Simulation summary

LAK on r2SCAN geometries gives 4H-SiC (P63mc) with Sn on 0.781% of the C sites (3.8×10²⁰ cm⁻³) (periodic array of neutral dopants, site beside 4 Si (hexagonal), at the undoped r2SCAN lattice, site symmetry 3m, no spin-orbit coupling) (remark: not checked against measurements; another form is close in energy, and other methods may prefer it) a ΔE$_C$ on doping, lowest sublevel of the split edge of -0.146 eV, a spectral weight of the lowest level formed by splitting of the conduction band edge E$_c$ of 27 %, a shift of the second-lowest split CBM level upon doping of 0.013 eV and a spectral weight carried by the second-lowest level arising from the conduction-band-edge splitting of 66 %.
r²SCAN gives heavily Ga-doped 4H-SiC (P6_3mc) with 2.08% substitution on the C sublattice (1.0×10²¹ cm⁻³) (periodic array of neutral dopants, site beside 4 Si (hexagonal), at the undoped r2SCAN lattice, site symmetry 3m, no spin-orbit coupling) (remark: not checked against measurements; another form is close in energy, and other methods may prefer it) a shift upon doping of the lowest component of the split minority-spin CBM of -0.103 eV, a spectral weight of the lowest level of the split conduction band edge (minority spin) of 29 %, an energy of the second-lowest minority-spin CBM-derived level relative to the undoped CBM of 0.062 eV and a minority-spin spectral weight of the second-lowest level of the split conduction band edge of 65 %.
r²SCAN predicts that 3C-SiC (space group F-43m) doped with 1.8×10²¹ cm⁻³ N occupying 3.7% of the Si sites (periodic array of neutral dopants, at the undoped r2SCAN lattice, site symmetry 3m, no spin-orbit coupling) (remark: not checked against measurements) has a shift ΔE of the lowest CBM-derived majority-spin level upon doping of -0.619 eV, a majority-spin spectral weight of the lowest CBM sublevel of 14 %, a 2nd-lowest majority-spin CBM sublevel shift (doped minus undoped) of 0.205 eV and a spectral weight of the second-lowest level into which the conduction band edge splits (majority spin) of 81 %.
HSE06 on r2SCAN geometries predicts that GaN (P63mc) with O on 6.25% of the N sites (2.7×10²¹ cm⁻³) (periodic array of neutral dopants, at the undoped r2SCAN lattice, no spin-orbit coupling) (remark: not checked against measurements) has a ΔE$_C$ on doping, lowest sublevel of the split edge of -0.661 eV, a spectral weight of the lowest level formed by splitting of the conduction band edge E$_c$ of 88 %, a shift of the second-lowest split CBM level upon doping of 1.321 eV and a spectral weight carried by the second-lowest level arising from the conduction-band-edge splitting of 11 %.
TASK on r2SCAN geometries predicts that 4H-SiC (P63mc) with Bi on 6.25% of the C sites (3.0×10²¹ cm⁻³) (periodic array of neutral dopants, site beside 4 Si (hexagonal), at the undoped r2SCAN lattice, site symmetry 3m, no spin-orbit coupling) (remark: not checked against measurements; another form is close in energy, and other methods may prefer it; the conduction band edge is ill-defined) has a shift upon doping of the lowest component of the split minority-spin CBM of -3.179 eV, a spectral weight of the lowest level of the split conduction band edge (minority spin) of 8 %, an energy of the second-lowest minority-spin CBM-derived level relative to the undoped CBM of -0.430 eV, a minority-spin spectral weight of the second-lowest level of the split conduction band edge of 24 %, a shift on doping of the third-lowest level into which the conduction band edge splits (minority spin) of 0.247 eV and a spectral weight of the third-lowest level into which the conduction band edge splits (minority spin) of 28 %.
LAK on r2SCAN geometries gives 3C-SiC (space group F-43m) doped with 3.0×10²¹ cm⁻³ B occupying 6.25% of the C sites (periodic array of neutral dopants, at the undoped r2SCAN lattice, no spin-orbit coupling) (remark: not checked against measurements) a ΔE$_C$ on doping, lowest sublevel of the split edge of 0.111 eV, a spectral weight of the lowest level formed by splitting of the conduction band edge E$_c$ of 67 %, a shift of the second-lowest split CBM level upon doping of 0.167 eV and a spectral weight carried by the second-lowest level arising from the conduction-band-edge splitting of 33 %.
TASK on r2SCAN geometries predicts that InP (F-43m) at a substitutional O doping level of 7.3×10²⁰ cm⁻³ (P-site dopant fraction x = 3.7%) (periodic array of neutral dopants, at the undoped r2SCAN+rVV10 lattice, no spin-orbit coupling) (remark: not checked against measurements; its carriers are neither clearly free nor bound; the conduction band edge is ill-defined) has a ΔE$_C$ on doping, lowest sublevel of the split edge of -1.333 eV, a spectral weight of the lowest level formed by splitting of the conduction band edge E$_c$ of 29 %, a shift of the second-lowest split CBM level upon doping of 0.254 eV and a spectral weight carried by the second-lowest level arising from the conduction-band-edge splitting of 65 %.
HSE06 on r2SCAN geometries gives diamond (space group Fd-3m) doped with 1.56 at.% substitutional nitrogen on carbon sites (2.8×10²¹ atoms/cm³) (periodic array of neutral dopants, at the undoped r2SCAN lattice, site symmetry 3m, no spin-orbit coupling) (remark: not checked against measurements) a shift upon doping of the lowest component of the split minority-spin CBM of -0.507 eV, a spectral weight of the lowest level of the split conduction band edge (minority spin) of 29 %, an energy of the second-lowest minority-spin CBM-derived level relative to the undoped CBM of -0.086 eV, a minority-spin spectral weight of the second-lowest level of the split conduction band edge of 49 %, a shift on doping of the third-lowest level into which the conduction band edge splits (minority spin) of 0.526 eV and a spectral weight of the third-lowest level into which the conduction band edge splits (minority spin) of 17 %.
r²SCAN predicts that 3C-SiC (space group F-43m) doped with 1.5×10²¹ cm⁻³ Ga occupying 3.12% of the C sites (periodic array of neutral dopants, at the undoped r2SCAN lattice, no spin-orbit coupling) (remark: not checked against measurements) has a shift upon doping of the lowest component of the split minority-spin CBM of -0.117 eV, a spectral weight of the lowest level of the split conduction band edge (minority spin) of 31 %, an energy of the second-lowest minority-spin CBM-derived level relative to the undoped CBM of 0.129 eV and a minority-spin spectral weight of the second-lowest level of the split conduction band edge of 65 %.
TASK on r2SCAN geometries gives heavily In-doped 4H-SiC (P6_3mc) with 2.78% substitution on the C sublattice (1.3×10²¹ cm⁻³) (periodic array of neutral dopants, site beside 4 Si (hexagonal), at the undoped r2SCAN lattice, site symmetry 3m, no spin-orbit coupling) (remark: not checked against measurements; another form is close in energy, and other methods may prefer it) a shift upon doping of the lowest component of the split minority-spin CBM of -0.026 eV, a spectral weight of the lowest level of the split conduction band edge (minority spin) of 79 %, an energy of the second-lowest minority-spin CBM-derived level relative to the undoped CBM of 0.224 eV and a minority-spin spectral weight of the second-lowest level of the split conduction band edge of 8 %.
HSE06 on r2SCAN geometries gives SiGe (F-43m) with Bi on 6.25% of the Ge sites (1.5×10²¹ cm⁻³) (ordered alloy, periodic array of neutral dopants, at the undoped r2SCAN lattice, no spin-orbit coupling) (remark: not checked against measurements) a ΔE$_C$ on doping, lowest sublevel of the split edge of -0.200 eV, a spectral weight of the lowest level formed by splitting of the conduction band edge E$_c$ of 87 %, a shift of the second-lowest split CBM level upon doping of 0.355 eV and a spectral weight carried by the second-lowest level arising from the conduction-band-edge splitting of 10 %.
HSE06 on r2SCAN geometries gives GaAs (F-43m) at a substitutional Si doping level of 8.1×10²⁰ cm⁻³ (Ga-site dopant fraction x = 3.7%) (periodic array of neutral dopants, at the undoped r2SCAN lattice, no spin-orbit coupling) (remark: not checked against measurements) a ΔE$_C$ on doping, lowest sublevel of the split edge of -0.223 eV, a spectral weight of the lowest level formed by splitting of the conduction band edge E$_c$ of 78 %, a shift of the second-lowest split CBM level upon doping of 0.272 eV and a spectral weight carried by the second-lowest level arising from the conduction-band-edge splitting of 21 %.
HSE06 on r2SCAN geometries gives bulk ZnO (P63mc) in which antimony occupies 2.78% of the zinc positions (impurity density 1.2×10²¹ cm⁻³) (periodic array of neutral dopants, at the undoped r2SCAN lattice, site symmetry 3m, no spin-orbit coupling) (remark: not checked against measurements; another form is close in energy, and other methods may prefer it) a ΔE$_C$ on doping, lowest sublevel of the split edge of -1.967 eV, a spectral weight of the lowest level formed by splitting of the conduction band edge E$_c$ of 23 %, a shift of the second-lowest split CBM level upon doping of 0.289 eV and a spectral weight carried by the second-lowest level arising from the conduction-band-edge splitting of 74 %.
r²SCAN gives 4H-SiC (P63mc) with B on 2.78% of the Si sites (1.3×10²¹ cm⁻³) (periodic array of neutral dopants, site beside 4 C (hexagonal), at the undoped r2SCAN lattice, site symmetry 3m, no spin-orbit coupling) (remark: not checked against measurements; another form is close in energy, and other methods may prefer it) a ΔE$_C$ on doping, lowest sublevel of the split edge of 0.087 eV, a spectral weight of the lowest level formed by splitting of the conduction band edge E$_c$ of 87 %, a shift of the second-lowest split CBM level upon doping of 0.285 eV and a spectral weight carried by the second-lowest level arising from the conduction-band-edge splitting of 12 %.
LAK on r2SCAN geometries predicts that Si (Fd-3m) with Te on 3.12% of the Si sites (1.5×10²¹ cm⁻³) (periodic array of neutral dopants, at the undoped r2SCAN lattice, no spin-orbit coupling) (remark: not checked against measurements) has a ΔE$_C$ on doping, lowest sublevel of the split edge of -0.342 eV, a spectral weight of the lowest level formed by splitting of the conduction band edge E$_c$ of 71 %, a shift of the second-lowest split CBM level upon doping of 0.169 eV and a spectral weight carried by the second-lowest level arising from the conduction-band-edge splitting of 23 %.
TASK on r2SCAN+rVV10 geometries predicts that nitrogen-doped 2H-WS$_2$ (P63/mmc) at a doping level of 7.7×10²⁰ atoms/cm³ (2.08% S-site substitution) (bulk layered crystal, periodic array of neutral dopants, at the undoped r2SCAN+rVV10 lattice, no spin-orbit coupling) (remark: not checked against measurements) has a ΔE$_C$ on doping, lowest sublevel of the split edge of 0.003 eV, a spectral weight of the lowest level formed by splitting of the conduction band edge E$_c$ of 29 %, a shift of the second-lowest split CBM level upon doping of 0.068 eV, a spectral weight carried by the second-lowest level arising from the conduction-band-edge splitting of 53 %, a dopant-induced energy shift of the third-lowest level arising from conduction-band-edge splitting of 0.188 eV and a spectral weight of the third-lowest level into which the conduction band edge splits of 11 %.
TASK on r2SCAN geometries gives 3C-SiC (F-43m) with In on 6.25% of the C sites (3.0×10²¹ cm⁻³) (periodic array of neutral dopants, at the undoped r2SCAN lattice, no spin-orbit coupling) (remark: not checked against measurements; the conduction band edge is ill-defined) a ΔE$_C$ on doping, lowest sublevel of the split edge of -0.764 eV, a spectral weight of the lowest level formed by splitting of the conduction band edge E$_c$ of 27 %, a shift of the second-lowest split CBM level upon doping of 0.375 eV and a spectral weight carried by the second-lowest level arising from the conduction-band-edge splitting of 63 %.
HSE06 on r2SCAN+rVV10 geometries gives 2H-WS$_2$ (P63/mmc) with 12.5% of the W atoms replaced by V (2.3×10²¹ cm⁻³) (bulk layered crystal, periodic array of neutral dopants, at the undoped r2SCAN+rVV10 lattice, no spin-orbit coupling) (remark: not checked against measurements) a shift upon doping of the lowest component of the split minority-spin CBM of 0.136 eV, a spectral weight of the lowest level of the split conduction band edge (minority spin) of 69 %, an energy of the second-lowest minority-spin CBM-derived level relative to the undoped CBM of 0.238 eV and a minority-spin spectral weight of the second-lowest level of the split conduction band edge of 24 %.
TASK on r2SCAN geometries predicts that InGaZnO$_4$:Tl (R3m, 11.1% substitution on the Ga site, [Tl] = 1.4×10²¹ cm⁻³) (crystal with Ga and Zn in separate layers, periodic array of neutral dopants, at the undoped r2SCAN lattice, no spin-orbit coupling) (remark: not checked against measurements) has a ΔE$_C$ on doping, lowest sublevel of the split edge of -0.289 eV, a spectral weight of the lowest level formed by splitting of the conduction band edge E$_c$ of 91 %, a shift of the second-lowest split CBM level upon doping of 1.687 eV and a spectral weight carried by the second-lowest level arising from the conduction-band-edge splitting of 7 %.
r²SCAN gives heavily Al-doped 4H-SiC (P6_3mc) with 2.78% substitution on the Si sublattice (1.3×10²¹ cm⁻³) (periodic array of neutral dopants, site beside 4 C (hexagonal), at the undoped r2SCAN lattice, site symmetry 3m, no spin-orbit coupling) (remark: not checked against measurements; another form is close in energy, and other methods may prefer it) a ΔE$_C$ on doping, lowest sublevel of the split edge of 0.053 eV, a spectral weight of the lowest level formed by splitting of the conduction band edge E$_c$ of 91 %, a shift of the second-lowest split CBM level upon doping of 0.241 eV and a spectral weight carried by the second-lowest level arising from the conduction-band-edge splitting of 9 %.
HSE06 on r2SCAN geometries predicts that 4H-SiC (P63mc) with Sb on 2.08% of the C sites (1.0×10²¹ cm⁻³) (periodic array of neutral dopants, site beside 4 Si (hexagonal), at the undoped r2SCAN lattice, site symmetry 3m, no spin-orbit coupling) (remark: not checked against measurements; another form is close in energy, and other methods may prefer it) has a ΔE$_C$ on doping, lowest sublevel of the split edge of -0.570 eV, a spectral weight of the lowest level formed by splitting of the conduction band edge E$_c$ of 21 %, a shift of the second-lowest split CBM level upon doping of -0.105 eV, a spectral weight carried by the second-lowest level arising from the conduction-band-edge splitting of 10 %, a dopant-induced energy shift of the third-lowest level arising from conduction-band-edge splitting of 0.007 eV and a spectral weight of the third-lowest level into which the conduction band edge splits of 66 %.
LAK on r2SCAN geometries predicts that 1.85 at.% Te-substituted Ge (Fd-3m, impurity density 8.1×10²⁰ cm⁻³) (periodic array of neutral dopants, at the undoped r2SCAN lattice, no spin-orbit coupling, conduction band edge taken at L) (remark: not checked against measurements) has a ΔE$_C$ on doping, lowest sublevel of the split edge of -0.199 eV, a spectral weight of the lowest level formed by splitting of the conduction band edge E$_c$ of 82 %, a shift of the second-lowest split CBM level upon doping of 0.318 eV and a spectral weight carried by the second-lowest level arising from the conduction-band-edge splitting of 16 %.
r²SCAN gives heavily tantalum-doped β-Ga$_2$O$_3$ (C2/m) with dopants occupying 8.33% of the gallium sites (3.2×10²¹ atoms/cm³) (periodic array of neutral dopants, site beside 6 O, at the undoped r2SCAN lattice, no spin-orbit coupling) (remark: not checked against measurements; dopant states pin the Fermi level, so the carrier count is an estimate) a shift ΔE of the lowest CBM-derived majority-spin level upon doping of -0.010 eV, a majority-spin spectral weight of the lowest CBM sublevel of 84 %, a 2nd-lowest majority-spin CBM sublevel shift (doped minus undoped) of 0.567 eV and a spectral weight of the second-lowest level into which the conduction band edge splits (majority spin) of 12 %.
r²SCAN predicts that β-Ga2O3 (C2/m) with W on 8.33% of the Ga sites (3.2×10²¹ cm⁻³) (periodic array of neutral dopants, site beside 6 O, at the undoped r2SCAN lattice, site symmetry m, no spin-orbit coupling) (remark: not checked against measurements; dopant states pin the Fermi level, so the carrier count is an estimate) has a shift ΔE of the lowest CBM-derived majority-spin level upon doping of -0.240 eV, a majority-spin spectral weight of the lowest CBM sublevel of 19 %, a 2nd-lowest majority-spin CBM sublevel shift (doped minus undoped) of 0.199 eV and a spectral weight of the second-lowest level into which the conduction band edge splits (majority spin) of 72 %.
r²SCAN predicts that 3C-SiC:Sn (F-43m, 0.926% of C sites, [Sn] = 4.5×10²⁰ cm⁻³) (periodic array of neutral dopants, at the undoped r2SCAN lattice, no spin-orbit coupling) (remark: not checked against measurements) has a ΔE$_C$ on doping, lowest sublevel of the split edge of -0.092 eV, a spectral weight of the lowest level formed by splitting of the conduction band edge E$_c$ of 32 %, a shift of the second-lowest split CBM level upon doping of 0.030 eV and a spectral weight carried by the second-lowest level arising from the conduction-band-edge splitting of 66 %.
LAK on r2SCAN geometries predicts that heavily Sb-doped 4H-SiC (P6_3mc) with 6.25% substitution on the C sublattice (3.0×10²¹ cm⁻³) (periodic array of neutral dopants, site beside 4 Si (hexagonal), at the undoped r2SCAN lattice, site symmetry 3m, no spin-orbit coupling) (remark: not checked against measurements; another form is close in energy, and other methods may prefer it; the conduction band edge is ill-defined) has a shift ΔE of the lowest CBM-derived majority-spin level upon doping of -0.433 eV, a majority-spin spectral weight of the lowest CBM sublevel of 15 %, a 2nd-lowest majority-spin CBM sublevel shift (doped minus undoped) of 0.073 eV, a spectral weight of the second-lowest level into which the conduction band edge splits (majority spin) of 35 %, a shift on doping of the third-lowest level into which the conduction band edge splits (majority spin) of 0.284 eV and a spectral weight of the third-lowest level into which the conduction band edge splits (majority spin) of 27 %.
r²SCAN gives 3C-SiC:In (F-43m, 1.56% of C sites, [In] = 7.6×10²⁰ cm⁻³) (periodic array of neutral dopants, at the undoped r2SCAN lattice, no spin-orbit coupling) (remark: not checked against measurements) a shift upon doping of the lowest component of the split minority-spin CBM of -0.131 eV, a spectral weight of the lowest level of the split conduction band edge (minority spin) of 31 %, an energy of the second-lowest minority-spin CBM-derived level relative to the undoped CBM of 0.082 eV and a minority-spin spectral weight of the second-lowest level of the split conduction band edge of 65 %.
HSE06 on r2SCAN geometries predicts that Ge (Fd-3m) with Tl on 1.56% of the Ge sites (6.8×10²⁰ cm⁻³) (periodic array of neutral dopants, at the undoped r2SCAN lattice, no spin-orbit coupling, conduction band edge taken at L) (remark: not checked against measurements) has a ΔE$_C$ on doping, lowest sublevel of the split edge of 0.026 eV, a spectral weight of the lowest level formed by splitting of the conduction band edge E$_c$ of 73 %, a shift of the second-lowest split CBM level upon doping of 0.190 eV and a spectral weight carried by the second-lowest level arising from the conduction-band-edge splitting of 16 %.
HSE06 on r2SCAN geometries predicts that SiGe (F-43m) with N on 6.25% of the Ge sites (1.5×10²¹ cm⁻³) (ordered alloy, periodic array of neutral dopants, at the undoped r2SCAN lattice, site symmetry 3m, no spin-orbit coupling) (remark: not checked against measurements; another form is close in energy, and other methods may prefer it) has a shift upon doping of the lowest component of the split minority-spin CBM of -0.190 eV, a spectral weight of the lowest level of the split conduction band edge (minority spin) of 52 %, an energy of the second-lowest minority-spin CBM-derived level relative to the undoped CBM of 0.227 eV and a minority-spin spectral weight of the second-lowest level of the split conduction band edge of 31 %.
LAK on r2SCAN geometries gives 4H-SiC (P63mc) at a substitutional Ge doping level of 7.6×10²⁰/cm³ (1.56% of C lattice sites) (periodic array of neutral dopants, site beside 4 Si (quasi-cubic), at the undoped r2SCAN lattice, site symmetry 3m, no spin-orbit coupling) (remark: not checked against measurements; another form is close in energy, and other methods may prefer it) a ΔE$_C$ on doping, lowest sublevel of the split edge of -0.070 eV, a spectral weight of the lowest level formed by splitting of the conduction band edge E$_c$ of 21 %, a shift of the second-lowest split CBM level upon doping of -0.012 eV, a spectral weight carried by the second-lowest level arising from the conduction-band-edge splitting of 58 %, a dopant-induced energy shift of the third-lowest level arising from conduction-band-edge splitting of 0.083 eV and a spectral weight of the third-lowest level into which the conduction band edge splits of 11 %.
r²SCAN predicts that heavily Bi-doped 4H-SiC (P6_3mc) with 2.78% substitution on the C sublattice (1.3×10²¹ cm⁻³) (periodic array of neutral dopants, site beside 4 Si (hexagonal), at the undoped r2SCAN lattice, site symmetry 3m, no spin-orbit coupling) (remark: not checked against measurements; another form is close in energy, and other methods may prefer it) has a shift ΔE of the lowest CBM-derived majority-spin level upon doping of -0.372 eV, a majority-spin spectral weight of the lowest CBM sublevel of 54 %, a 2nd-lowest majority-spin CBM sublevel shift (doped minus undoped) of -0.014 eV and a spectral weight of the second-lowest level into which the conduction band edge splits (majority spin) of 34 %.
LAK on r2SCAN geometries predicts that β-Ga2O3 (C2/m) with Ti on 8.33% of the Ga sites (3.2×10²¹ cm⁻³) (periodic array of neutral dopants, site beside 6 O, at the undoped r2SCAN lattice, no spin-orbit coupling) (remark: not checked against measurements; the conduction band edge is ill-defined) has a shift ΔE of the lowest CBM-derived majority-spin level upon doping of 0.078 eV, a majority-spin spectral weight of the lowest CBM sublevel of 24 %, a 2nd-lowest majority-spin CBM sublevel shift (doped minus undoped) of 0.294 eV and a spectral weight of the second-lowest level into which the conduction band edge splits (majority spin) of 69 %.